{"formula": "monoclinic ZrO2", "sg": "P21/c", "case": "vacancy of Zr, charge -3, spin 1/2, about C1 symmetry, nucleus: O with 4 Zr at 2.18 to 2.30 Å and 1 O at 2.20 Å, 2.2 Å from the atom with the most spin", "xc": "PBEsol on HSE06 geometries", "remark": "this charge is never the stable one", "¹⁷O isotropic hyperfine coupling constant [MHz]": -44.5, "anisotropic ¹⁷O hyperfine coupling constant b (A∥ = a + 2b) [MHz]": -38.0, "¹⁷O quadrupolar coupling constant C_Q [MHz]": -3.61, "Voronoi spin population of the atom [electrons]": 0.242}